Simulation summary

compound; symmetry; theory; result
Ni6GeAs; P4/mmm; r²SCAN; "electrons per atom (filled shells, As 4s) 1.7; band centre from the Fermi level (filled shells, As 4s) -12.89 eV; electrons per atom (filled shells, As 4p) 3.7; band centre from the Fermi level (filled shells, As 4p) -5.99 eV"
FeNi3; Imm2; r²SCAN; "electrons per atom (filled shells, Fe 3d) 6.7; band centre from the Fermi level (filled shells, Fe 3d) -3.28 eV; electrons per atom (filled shells, Ni 3d) 8.8; band centre from the Fermi level (filled shells, Ni 3d) -2.37 eV"
Pd7AuSb2; I4/mmm; r²SCAN; "electrons per atom (filled shells, Pd 4d) 9.4; band centre from the Fermi level (filled shells, Pd 4d) -2.87 eV; electrons per atom (filled shells, Au 5d) 9.7; band centre from the Fermi level (filled shells, Au 5d) -3.98 eV; electrons per atom (filled shells, Sb 5s) 1.6; band centre from the Fermi level (filled shells, Sb 5s) -10.28 eV"
C4H8Cl2N8Zn; P-1; r2SCAN+rVV10; "electrons per atom (filled shells, Zn 3d) 10; band centre from the valence band top (filled shells, Zn 3d) -4.70 eV; electrons per atom (filled shells, C 2p) 2.0; band centre from the valence band top (filled shells, C 2p) -5.44 eV; electrons per atom (filled shells, N 2p) 4.0; band centre from the valence band top (filled shells, N 2p) -4.40 eV"
La11In9Al4; Cmmm; r²SCAN; "electrons per atom (filled shells, La 5d) 2.2; band centre from the Fermi level (filled shells, La 5d) -1.63 eV; electrons per atom (filled shells, La 4f) 0.1; band centre from the Fermi level (filled shells, La 4f) -0.96 eV; electrons per atom (filled shells, In 5s) 1.1; band centre from the Fermi level (filled shells, In 5s) -5.44 eV"
CaNiRhAs2; I-4m2; r²SCAN; "electrons per atom (filled shells, Ni 3d) 8.9; band centre from the Fermi level (filled shells, Ni 3d) -2.02 eV; electrons per atom (filled shells, Rh 4d) 8.5; band centre from the Fermi level (filled shells, Rh 4d) -3.06 eV; electrons per atom (filled shells, As 4s) 1.7; band centre from the Fermi level (filled shells, As 4s) -12.17 eV"
La3Pt8Ge3; C2/m; r²SCAN; "electrons per atom (filled shells, Ge 4s) 1.4; band centre from the Fermi level (filled shells, Ge 4s) -9.42 eV; electrons per atom (filled shells, Ge 4p) 2.8; band centre from the Fermi level (filled shells, Ge 4p) -4.19 eV"
Ti7Sn3O20; Cmmm; r²SCAN; "electrons per atom (filled shells, O 2p) 4.9; band centre from the valence band top (filled shells, O 2p) -2.76 eV"